At the PBEsol level, trigonal tin nickel fluoride (Sn$_2$NiF$_6$) (#147) shows a bulk modulus of 24 GPa.

According to r2SCAN, Zr2Pt2GeSi (R3m) has a bulk modulus of 161 GPa.

At the PBEsol level, tetragonal Ta$_2$CoNi$_5$Al$_4$ intermetallic (#139) shows a bulk modulus of 195 GPa.

At the HISS level, Au3Al3SeS5 (Cm) shows a bulk modulus of 88 GPa.

At the PET-MAD-S 1.6 (machine-learned potential) level, rhombohedral Cu$_4$Al$_3$ intermetallic (#146) shows a bulk modulus of 115 GPa.

According to PBEsol, hexagonal Sc$_4$GaGeC$_2$ (#187) has a bulk modulus of 100 GPa.

According to SevenNet-l3i5 (machine-learned potential), tetragonal manganese cobalt gold nitride (Mn$_2$Co$_4$Au$_2$N) (#139) has a bulk modulus of 138 GPa.

According to MACE-MPA-0 (machine-learned potential), orthorhombic SrEuAg2Cu2Ge4 (No. 21) has a bulk modulus of 65 GPa.